Relaxed structures from a DFT study of Rh(hfac)(CO)2 adsorbed on Rh(111) precovered with 7.6 H per nm²

They can include metastable forms and reference structures, such as a clean host or a free molecule. Learned potentials proposed many of the starting structures, and made any amorphous part.

A slab (C7F6H13O4Rh101), relaxed in rev-vdW-DF2 with the first 50 atoms held:
131
Lattice="13.4753 0 0 -6.7377 11.67 0 0 0 25" pbc="T T F"
Rh 0 1.556 6
Rh 2.695 1.556 6
Rh 5.39 1.556 6
Rh 8.085 1.556 6
Rh 10.78 1.556 6
Rh -1.347 3.89 6
Rh 1.348 3.89 6
Rh 4.043 3.89 6
Rh 6.738 3.89 6
Rh 9.433 3.89 6
Rh -2.695 6.224 6
Rh 0 6.224 6
Rh 2.695 6.224 6
Rh 5.39 6.224 6
Rh 8.085 6.224 6
Rh -4.043 8.558 6
Rh -1.347 8.558 6
Rh 1.348 8.558 6
Rh 4.043 8.558 6
Rh 6.738 8.558 6
Rh -5.39 10.892 6
Rh -2.695 10.892 6
Rh 0 10.892 6
Rh 2.695 10.892 6
Rh 5.39 10.892 6
Rh 1.348 0.778 8.2
Rh 4.043 0.778 8.2
Rh 6.738 0.778 8.2
Rh 9.433 0.778 8.2
Rh 12.128 0.778 8.2
Rh 0 3.112 8.2
Rh 2.695 3.112 8.2
Rh 5.39 3.112 8.2
Rh 8.085 3.112 8.2
Rh 10.78 3.112 8.2
Rh -1.347 5.446 8.2
Rh 1.348 5.446 8.2
Rh 4.043 5.446 8.2
Rh 6.738 5.446 8.2
Rh 9.433 5.446 8.2
Rh -2.695 7.78 8.2
Rh 0 7.78 8.2
Rh 2.695 7.78 8.2
Rh 5.39 7.78 8.2
Rh 8.085 7.78 8.2
Rh -4.043 10.114 8.2
Rh -1.347 10.114 8.2
Rh 1.348 10.114 8.2
Rh 4.043 10.114 8.2
Rh 6.738 10.114 8.2
Rh 5.378 0.007 10.32
Rh 0 9.328 10.326
Rh 8.091 0.003 10.362
Rh 1.346 2.331 10.368
Rh 4.045 2.331 10.38
Rh 6.748 2.323 10.387
Rh 9.424 2.326 10.367
Rh 12.12 2.328 10.362
Rh -0.003 4.675 10.364
Rh 2.69 4.67 10.368
Rh 5.385 4.664 10.368
Rh 8.085 4.665 10.353
Rh 10.778 4.665 10.373
Rh -4.042 7.003 10.365
Rh -1.355 7.019 10.395
Rh 1.343 7.026 10.4
Rh 4.036 7.003 10.366
Rh 6.733 7.002 10.368
Rh -5.391 9.339 10.365
Rh -2.701 9.335 10.365
Rh 5.387 9.337 10.364
Rh 2.689 9.352 10.389
Rh -4.028 11.657 10.403
Rh 4.027 11.662 10.378
Rh 6.734 11.668 10.374
Rh -0.027 10.894 12.36
Rh 10.755 1.548 12.546
Rh 6.75 3.891 12.539
Rh -4.044 8.563 12.536
Rh 4.008 8.562 12.534
Rh 5.384 1.528 12.563
Rh -0.018 1.588 12.585
Rh 2.682 1.553 12.569
Rh -1.339 3.869 12.576
Rh 1.307 3.878 12.58
Rh 4.036 3.891 12.608
Rh 9.373 3.856 12.569
Rh -2.718 6.231 12.576
Rh -0.009 6.228 12.567
Rh 5.388 6.212 12.567
Rh 8.056 6.197 12.567
Rh 2.679 6.257 12.576
Rh 1.327 8.577 12.601
Rh 6.727 8.559 12.598
Rh -5.39 10.879 12.577
Rh 5.344 10.881 12.572
Rh 8.033 1.526 12.686
Rh -1.37 8.52 12.684
Rh -2.722 10.911 12.719
Rh 2.664 10.878 12.729
H 1.335 0.787 13.549
H 12.103 0.781 13.541
H 5.362 3.118 13.532
H 10.772 3.104 13.523
H -1.351 5.431 13.54
H 5.42 7.754 13.543
H 8.068 7.764 13.543
H 2.684 3.104 13.563
H 9.379 5.427 13.55
H 1.336 5.474 13.556
H 4.05 5.46 13.565
H 6.722 10.092 13.561
Rh -0.881 10.291 14.621
C 8.881 0.12 14.711
C -1.494 8.37 14.659
O 1.117 9.514 14.743
C -2.797 10.949 14.699
C 7.708 1.002 14.816
C 2.176 10.343 14.777
O 6.459 0.573 14.986
H 9.801 0.595 15.061
F 3.539 8.468 15.418
O -1.764 7.631 15.53
F 9.166 2.783 15.597
F 7.013 3.163 15.617
F 4.432 10.454 15.637
O -3.509 11.197 15.598
C 3.267 9.765 15.694
C 7.949 2.204 15.761
F 7.891 1.77 17.045
F 2.829 9.818 16.974

A slab (C7F6H13O4Rh101), relaxed in rev-vdW-DF2 with the first 50 atoms held:
131
Lattice="13.4753 0 0 -6.7377 11.67 0 0 0 25" pbc="T T F"
Rh 0 1.556 6
Rh 2.695 1.556 6
Rh 5.39 1.556 6
Rh 8.085 1.556 6
Rh 10.78 1.556 6
Rh -1.347 3.89 6
Rh 1.348 3.89 6
Rh 4.043 3.89 6
Rh 6.738 3.89 6
Rh 9.433 3.89 6
Rh -2.695 6.224 6
Rh 0 6.224 6
Rh 2.695 6.224 6
Rh 5.39 6.224 6
Rh 8.085 6.224 6
Rh -4.043 8.558 6
Rh -1.347 8.558 6
Rh 1.348 8.558 6
Rh 4.043 8.558 6
Rh 6.738 8.558 6
Rh -5.39 10.892 6
Rh -2.695 10.892 6
Rh 0 10.892 6
Rh 2.695 10.892 6
Rh 5.39 10.892 6
Rh 1.348 0.778 8.2
Rh 4.043 0.778 8.2
Rh 6.738 0.778 8.2
Rh 9.433 0.778 8.2
Rh 12.128 0.778 8.2
Rh 0 3.112 8.2
Rh 2.695 3.112 8.2
Rh 5.39 3.112 8.2
Rh 8.085 3.112 8.2
Rh 10.78 3.112 8.2
Rh -1.347 5.446 8.2
Rh 1.348 5.446 8.2
Rh 4.043 5.446 8.2
Rh 6.738 5.446 8.2
Rh 9.433 5.446 8.2
Rh -2.695 7.78 8.2
Rh 0 7.78 8.2
Rh 2.695 7.78 8.2
Rh 5.39 7.78 8.2
Rh 8.085 7.78 8.2
Rh -4.043 10.114 8.2
Rh -1.347 10.114 8.2
Rh 1.348 10.114 8.2
Rh 4.043 10.114 8.2
Rh 6.738 10.114 8.2
Rh 5.378 0.007 10.322
Rh 0 9.329 10.326
Rh -0.001 0.001 10.367
Rh 8.089 0.004 10.36
Rh 1.346 2.333 10.375
Rh 4.042 2.332 10.379
Rh 6.747 2.325 10.386
Rh 9.422 2.328 10.367
Rh 12.121 2.33 10.364
Rh -0.003 4.673 10.374
Rh 2.688 4.668 10.369
Rh 5.385 4.662 10.375
Rh 8.084 4.665 10.363
Rh 10.778 4.664 10.376
Rh -4.042 7.002 10.366
Rh -1.354 7.019 10.394
Rh 1.342 7.026 10.4
Rh 4.036 7 10.358
Rh 6.736 6.998 10.368
Rh -5.389 9.338 10.364
Rh -2.7 9.335 10.366
Rh 5.387 9.335 10.358
Rh 2.687 9.352 10.386
Rh -4.026 11.657 10.405
Rh 4.025 11.663 10.365
Rh -0.023 10.894 12.363
Rh 10.771 1.519 12.522
Rh -4.049 8.571 12.537
Rh 4.039 8.553 12.512
Rh 5.342 10.899 12.54
Rh -0.044 1.536 12.58
Rh 2.691 1.544 12.577
Rh 5.383 1.528 12.554
Rh 9.381 3.844 12.575
Rh -1.368 3.867 12.608
Rh 1.333 3.89 12.611
Rh 4.028 3.886 12.611
Rh 6.75 3.861 12.568
Rh -2.714 6.232 12.569
Rh -0.008 6.244 12.567
Rh 8.073 6.221 12.597
Rh 2.687 6.266 12.566
Rh 5.366 6.26 12.569
Rh 1.331 8.584 12.603
Rh 6.698 8.561 12.573
Rh -5.401 10.881 12.577
Rh 8.036 1.523 12.692
Rh -1.37 8.524 12.685
Rh -2.719 10.907 12.725
Rh 2.68 10.884 12.72
H 5.361 3.104 13.54
H 10.766 3.081 13.534
H -1.36 5.441 13.541
H 6.728 5.467 13.542
H 8.057 7.784 13.545
H 6.7 10.101 13.548
H 1.32 0.76 13.551
H -0.032 3.095 13.579
H 2.698 3.11 13.58
H 9.401 5.432 13.55
H 1.345 5.49 13.557
H 4.036 5.485 13.56
Rh -0.857 10.283 14.626
C 8.916 0.108 14.707
C -1.483 8.369 14.661
O 1.157 9.499 14.727
C -2.773 10.954 14.703
C 7.738 0.982 14.833
C 2.217 10.33 14.757
O 6.497 0.545 15.026
H 9.836 0.586 15.054
F 3.664 8.474 15.27
O -1.756 7.629 15.531
F 9.185 2.784 15.588
C 3.335 9.742 15.634
F 4.471 10.479 15.612
O -3.473 11.21 15.609
F 7.027 3.123 15.668
C 7.984 2.182 15.78
F 2.91 9.689 16.915
F 7.97 1.737 17.062

A slab (C7F6H13O4Rh101), relaxed in rev-vdW-DF2 with the first 50 atoms held:
131
Lattice="13.4753 0 0 -6.7377 11.67 0 0 0 25" pbc="T T F"
Rh 0 1.556 6
Rh 2.695 1.556 6
Rh 5.39 1.556 6
Rh 8.085 1.556 6
Rh 10.78 1.556 6
Rh -1.347 3.89 6
Rh 1.348 3.89 6
Rh 4.043 3.89 6
Rh 6.738 3.89 6
Rh 9.433 3.89 6
Rh -2.695 6.224 6
Rh 0 6.224 6
Rh 2.695 6.224 6
Rh 5.39 6.224 6
Rh 8.085 6.224 6
Rh -4.043 8.558 6
Rh -1.347 8.558 6
Rh 1.348 8.558 6
Rh 4.043 8.558 6
Rh 6.738 8.558 6
Rh -5.39 10.892 6
Rh -2.695 10.892 6
Rh 0 10.892 6
Rh 2.695 10.892 6
Rh 5.39 10.892 6
Rh 1.348 0.778 8.2
Rh 4.043 0.778 8.2
Rh 6.738 0.778 8.2
Rh 9.433 0.778 8.2
Rh 12.128 0.778 8.2
Rh 0 3.112 8.2
Rh 2.695 3.112 8.2
Rh 5.39 3.112 8.2
Rh 8.085 3.112 8.2
Rh 10.78 3.112 8.2
Rh -1.347 5.446 8.2
Rh 1.348 5.446 8.2
Rh 4.043 5.446 8.2
Rh 6.738 5.446 8.2
Rh 9.433 5.446 8.2
Rh -2.695 7.78 8.2
Rh 0 7.78 8.2
Rh 2.695 7.78 8.2
Rh 5.39 7.78 8.2
Rh 8.085 7.78 8.2
Rh -4.043 10.114 8.2
Rh -1.347 10.114 8.2
Rh 1.348 10.114 8.2
Rh 4.043 10.114 8.2
Rh 6.738 10.114 8.2
Rh 5.384 0.005 10.328
Rh -5.389 9.338 10.346
Rh 0 9.325 10.321
Rh 8.09 0.004 10.361
Rh 10.766 -0.001 10.366
Rh 13.467 0.002 10.368
Rh 1.348 2.332 10.375
Rh 4.06 2.32 10.4
Rh 6.747 2.324 10.387
Rh 9.419 2.326 10.379
Rh 12.12 2.332 10.372
Rh -2.694 4.665 10.377
Rh -0.003 4.667 10.375
Rh 2.692 4.662 10.37
Rh 5.385 4.664 10.367
Rh 8.085 4.66 10.362
Rh -4.039 6.998 10.355
Rh -1.349 7.024 10.403
Rh 1.346 7.004 10.38
Rh 4.034 7 10.373
Rh 6.732 6.997 10.364
Rh -2.696 9.333 10.364
Rh 5.382 9.335 10.354
Rh 2.689 9.352 10.389
Rh -4.03 11.659 10.393
Rh -0.013 10.874 12.362
Rh 6.725 3.872 12.529
Rh -4.081 8.553 12.51
Rh 6.751 8.59 12.535
Rh -5.42 10.85 12.541
Rh 5.346 10.86 12.544
Rh -0.019 1.533 12.607
Rh 2.702 1.541 12.569
Rh 5.387 1.537 12.602
Rh 10.741 1.536 12.553
Rh -1.365 3.884 12.612
Rh 1.337 3.881 12.611
Rh 4.06 3.868 12.571
Rh 9.388 3.868 12.574
Rh -0.018 6.238 12.573
Rh 2.679 6.225 12.604
Rh 5.391 6.225 12.599
Rh 8.084 6.247 12.566
Rh -2.721 6.257 12.573
Rh 1.314 8.577 12.561
Rh 4.036 8.603 12.567
Rh 8.048 1.546 12.729
Rh -1.355 8.545 12.725
Rh -2.748 10.893 12.69
Rh 2.639 10.876 12.696
H 12.117 0.749 13.534
H 1.329 0.75 13.539
H 10.743 3.103 13.549
H 6.745 5.497 13.542
H 2.677 7.768 13.532
H 5.417 7.81 13.534
H -0.017 3.098 13.582
H 2.722 3.094 13.564
H 4.053 5.443 13.563
H -1.372 5.461 13.551
H 1.338 5.463 13.575
H 9.403 5.482 13.552
Rh -0.97 10.454 14.622
C 8.576 0.652 14.714
O 6.091 0.903 14.74
C -1.352 8.461 14.703
C -2.943 10.88 14.662
C 7.34 1.406 14.775
C 2.012 10.865 14.829
O 1.012 10.005 15.01
H 9.448 1.212 15.064
F 6.397 3.523 15.418
O -3.714 11.021 15.537
F 8.563 3.304 15.636
O -1.482 7.723 15.606
F 4.296 11.212 15.581
C 7.384 2.639 15.693
F 3.504 9.176 15.667
C 3.172 10.476 15.776
F 7.212 2.232 16.973
F 2.781 10.691 17.058

A slab (C7F6H13O4Rh101), relaxed in rev-vdW-DF2 with the first 50 atoms held:
131
Lattice="13.4753 0 0 -6.7377 11.67 0 0 0 25" pbc="T T F"
Rh 0 1.556 6
Rh 2.695 1.556 6
Rh 5.39 1.556 6
Rh 8.085 1.556 6
Rh 10.78 1.556 6
Rh -1.347 3.89 6
Rh 1.348 3.89 6
Rh 4.043 3.89 6
Rh 6.738 3.89 6
Rh 9.433 3.89 6
Rh -2.695 6.224 6
Rh 0 6.224 6
Rh 2.695 6.224 6
Rh 5.39 6.224 6
Rh 8.085 6.224 6
Rh -4.043 8.558 6
Rh -1.347 8.558 6
Rh 1.348 8.558 6
Rh 4.043 8.558 6
Rh 6.738 8.558 6
Rh -5.39 10.892 6
Rh -2.695 10.892 6
Rh 0 10.892 6
Rh 2.695 10.892 6
Rh 5.39 10.892 6
Rh 1.348 0.778 8.2
Rh 4.043 0.778 8.2
Rh 6.738 0.778 8.2
Rh 9.433 0.778 8.2
Rh 12.128 0.778 8.2
Rh 0 3.112 8.2
Rh 2.695 3.112 8.2
Rh 5.39 3.112 8.2
Rh 8.085 3.112 8.2
Rh 10.78 3.112 8.2
Rh -1.347 5.446 8.2
Rh 1.348 5.446 8.2
Rh 4.043 5.446 8.2
Rh 6.738 5.446 8.2
Rh 9.433 5.446 8.2
Rh -2.695 7.78 8.2
Rh 0 7.78 8.2
Rh 2.695 7.78 8.2
Rh 5.39 7.78 8.2
Rh 8.085 7.78 8.2
Rh -4.043 10.114 8.2
Rh -1.347 10.114 8.2
Rh 1.348 10.114 8.2
Rh 4.043 10.114 8.2
Rh 6.738 10.114 8.2
Rh 5.378 0.008 10.322
Rh 0 9.33 10.326
Rh -0.002 0.003 10.374
Rh 8.091 0.004 10.362
Rh 1.344 2.332 10.377
Rh 4.042 2.332 10.379
Rh 6.748 2.324 10.388
Rh 9.425 2.327 10.37
Rh 12.122 2.329 10.372
Rh -0.003 4.672 10.374
Rh 2.688 4.667 10.369
Rh 5.385 4.66 10.373
Rh 8.085 4.662 10.36
Rh 10.779 4.662 10.376
Rh -4.04 7 10.356
Rh -1.352 7.018 10.393
Rh 1.342 7.025 10.4
Rh 4.034 7 10.358
Rh 6.734 6.996 10.355
Rh -5.39 9.34 10.357
Rh -2.698 9.336 10.365
Rh 5.384 9.338 10.357
Rh 2.686 9.353 10.388
Rh -4.026 11.658 10.404
Rh 4.029 11.665 10.376
Rh -0.025 10.893 12.363
Rh 6.727 8.539 12.536
Rh -4.073 8.554 12.514
Rh 4.036 8.555 12.514
Rh -0.017 1.549 12.612
Rh 2.694 1.54 12.574
Rh 5.383 1.53 12.556
Rh 10.744 1.535 12.551
Rh -1.367 3.887 12.608
Rh 1.334 3.894 12.611
Rh 4.031 3.889 12.609
Rh 6.752 3.869 12.569
Rh 9.378 3.855 12.573
Rh -2.727 6.244 12.567
Rh -0.009 6.247 12.568
Rh 2.69 6.266 12.566
Rh 5.379 6.268 12.565
Rh 8.072 6.251 12.562
Rh 1.327 8.582 12.602
Rh -5.385 10.856 12.576
Rh 5.344 10.859 12.568
Rh 8.036 1.524 12.689
Rh -1.373 8.526 12.689
Rh -2.717 10.904 12.732
Rh 2.666 10.875 12.731
H 12.1 0.749 13.544
H 5.364 3.111 13.54
H 10.755 3.108 13.536
H -1.367 5.452 13.543
H 6.738 5.491 13.533
H 9.389 5.463 13.542
H 6.727 10.057 13.546
H 1.34 0.754 13.553
H -0.021 3.112 13.587
H 2.699 3.112 13.576
H 1.35 5.493 13.557
H 4.043 5.489 13.553
Rh -0.861 10.282 14.626
C 8.906 0.095 14.718
C -1.486 8.365 14.662
O 1.14 9.49 14.737
C -2.776 10.957 14.708
C 7.734 0.977 14.833
C 2.202 10.318 14.77
O 6.489 0.546 15.018
H 9.828 0.57 15.066
F 3.647 8.458 15.277
O -1.755 7.625 15.534
F 9.187 2.771 15.594
O -3.475 11.217 15.615
F 7.03 3.123 15.661
C 3.312 9.721 15.652
F 4.446 10.459 15.653
C 7.981 2.177 15.779
F 2.87 9.651 16.927
F 7.956 1.734 17.061
